Q: What does MACE-MPA-0 (machine-learned potential) give for tetragonal Ni5Au2Sb in I4/mmm, no. 139 (lattice fixed to that of Ni5Mn2Sb)?
A: The elastic tensor component C44 is 112.0 GPa, the Poisson's ratio (Voigt–Reuss–Hill average) is 0.373, the polycrystalline P-wave velocity is 5.313 km/s, the polycrystalline transverse sound velocity is 2.388 km/s and the elastic Debye temperature θD is 345.8 K.